First-principles data

[rSCAN] ordered Sr0.25Ca0.75O in Pm-3m: formation energy = -3.10 eV per atom
[mBJ] KAsS3 in Immm (remark: doubtful): directionally averaged hole effective mass (harmonic mean) = 1.434 m0
[DFT (LDA)] Se2SnZn, atomically thin sheet, biaxially strained in plane by +1.2% (remark: doubtful): ionization energy = 5.71 eV
[r²SCAN+D3(BJ)] B2C8HgN8 in P-3m1, at a pressure of 1.5 GPa: average electron effective mass = 1.14 m0
[PET-MAD-S 1.6 (machine-learned potential)] CdTa2Mo in P4/mmm: K0 = 146 GPa
[DFT (r2SCAN)] C2N3Ti8 in C2/m, biaxial ε∥ = +1.5%, (001) plane: near-Fermi-level density of states (DOS, window half-width ≈ 0.4 eV) = 0.522 states/eV per atom, elastic strain energy = 6.499 meV per atom, mean in-plane stress σ∥ (positive = tensile) = 5.871 GPa
[optPBE-vdW] Mn2N in Pbcn, ferromagnetic (100) planes stacked antiferromagnetically: atomic volume = 9.2 Å^3/atom
[EAM (force field)] Ta7Mo in I4/mmm, +1% biaxial strain in the (001) plane: atomic volume = 17.8 Å^3/atom
[DFT (LDA)] MoPt2 in Immm, biaxial ε∥ = +1%, (010) plane: near-Fermi-level density of states (DOS, window half-width ≈ 0.2 eV) = 0.618 states/eV per atom, avg. Fermi velocity vF = 5.226 10⁵ m/s
[MACE-MPA-0 (machine-learned potential)] Ag2Cu2O3 in I4_1/amd: formation energy = -0.47 eV per atom
[TM] CrRuTa2 in Fm-3m: formation energy = -0.28 eV per atom
[DFT (r2SCAN)] ordered HfIrCoGa0.5Al0.5 in P-4m2, biaxial ε∥ = -1.6%, (001) plane (remark: doubtful): magnetic moment = 0.25 Bohr magnetons per atom